{"compound": "Zn6S4SeTe", "space_group": "P3m1", "system": "S_i⁰ center, 36-atom cell, from the pure elements", "method": "r2SCAN+D3(BJ)", "remark": "doubtful: it includes the strain energy of another functional's geometry", "formation energy [eV]": 1.7}
{"compound": "NiZnSe2(11-20)", "space_group": "R-3m", "system": "3.6 Å film", "method": "DFT-r2SCAN", "work function [eV]": 5.1}